rev-vdW-DF2 gives NH2 adsorbed on Ru(0001) precovered with 1.3 (EtCp) per nm² (1.59 nm² cell) (remark: this method missed its lab check on clean surfaces; the clean surface's cell may differ in width) a ΔE_ads relative to the clean surface (positive = weaker adsorption) of 0.11 eV.
rev-vdW-DF2 predicts that Rh(C2H4)2Cp adsorbed on Rh(211) precovered with 15.7 H per nm² (in-plane cell area 1.78 nm²) (remark: this method missed its lab check on clean surfaces; it binds differently on the clean surface) has a ΔE_ads relative to the clean surface (positive = weaker adsorption) of 2.13 eV.